First-principles data

formula	case	theory	remark	relative formation energy at q = 0, referenced to the neutral site as built [eV]
regular O atom (as a self-trapping site) near the interface of SiO2 on the polar faces of 4H-SiC	0.9 Å into the amorphous SiO2 from interface 1, the Si face, (0001), of 4H-SiC against SiO2, at a site bonded to 2 Si, Fermi level at the VBM of 4H-SiC	r²SCAN	one site in one model; not checked against measurements	0.00